DFT results

According to DFT-r2SCAN, Ga2 Ge1 Se1 in I-42d has an a-axis lattice constant of 5.730 Å, a lattice parameter c of 11.58 Å, a density of 5.083 g/cm^3, a mean nearest-neighbour distance of 2.457 Å and a Ge–neighbour distance averaged over the 4 closest atoms of 2.421 Å.
According to DFT-r2SCAN, C3 Cr2 La2 in C2/m has an a-axis lattice constant of 10.34 Å, a lattice constant b of 3.587 Å and a lattice parameter c of 5.913 Å.
At the DFT-r2SCAN level, Ni2 W1 in P6/mmm shows an a-axis lattice constant of 4.063 Å and a lattice parameter c of 2.533 Å.
According to DFT-r2SCAN, In7P2As2Sb3 in Cm has an a-axis lattice constant of 7.646 Å, a lattice constant b of 4.411 Å and a lattice parameter c of 25.46 Å.
At the DFT-PBEsol level, Ag2 In5 Sn1 in Cm shows an a-axis lattice constant of 21.35 Å, a lattice constant b of 3.195 Å, a lattice parameter c of 5.568 Å, a density of 8.214 g/cm^3, a mean nearest-neighbour distance of 2.929 Å and a conventional unit cell angle β of 104.7 deg.
According to r2SCAN+D3(BJ), Sn substituting for Sb (site 2 of 4) in Sb4SeTe5 in R3m (1 in 16) has an a-axis lattice constant of 4.223 Å, a lattice parameter c of 60.98 Å, a ⟨d_NN⟩ (dopant site, 6-fold coordination) of 3.031 Å and a relative change in mean atomic volume of -0.921 %.
According to DFT-r2SCAN, Cu_Mg in hexagonal magnesium diboride (Cu doping level: 6.25%) has an a-axis lattice constant of 3.062 Å, a lattice parameter c of 3.498 Å, a ⟨d_NN⟩ (dopant site, 12-fold coordination) of 2.479 Å and a relative change in mean atomic volume of -0.737 %.
At the DFT-r2SCAN level, I substituting for Te (site 1 of 3) in Mg2CdTe3 in Cc (1 in 18) shows an a-axis lattice constant of 7.968 Å, a lattice constant b of 13.84 Å, a lattice parameter c of 8.030 Å, a ⟨d_NN⟩ (dopant site, 4-fold coordination) of 3.051 Å and a relative change in mean atomic volume of 1.554 %.